Calculated properties

r²SCAN+U gives yttrium gallium vanadium oxide (YGa8V7O24) (P-3m1) an E_form of -2.40 eV/atom.

r2SCAN predicts that nickel rhodium arsenide (NiRhAs6) (C2/m) has an E_form of -0.32 eV/atom.